Simulation summary

Calculations on the band of the O-H stretch of weakly hydrogen-bonded OH bonded to two Al (one mode per cell) at the reacting site after the step O-MoCl4* + H2O → O-MoCl3(OH)* + HCl (earlier: MoCl5 binds at O-H and loses Cl as HCl) on hydroxylated α-Al₂O₃(0001) surface with 15.3 bridging OH groups per nm² (in-plane cell area of 1.4 nm²) with rev-vdW-DF2 (remark: not checked against measurements; the product may have lower forms) yield an I_IR per cell (E ⊥ surface) of 58 km/mol.
Calculations on an In atom (bonded to 5 O; 3.84 Å from the defect) at an O vacancy (charge +2; the missing O was bonded to 3 In; nearest metals In at 2.3 Å, In at 2.7 Å, In at 2.8 Å, Zn at 2.9 Å and Zn at 3.0 Å) in amorphous ternary oxide containing indium and zinc in a mole ratio of 2 to 1 with r2SCAN (remark: not checked against measurements; a learned potential made the glass; includes a lasting rearrangement of the glass; without the cell's charged background, about 0.2 eV higher per unit of positive charge; with the core hole its sign may differ) yield an In 1s binding energy shift in the initial-state approximation, relative to the In mean in the pristine film of 0.24 eV and a ΔE_B(In 1s, initial state) with respect to the same site in the defect-free cell of 0.27 eV.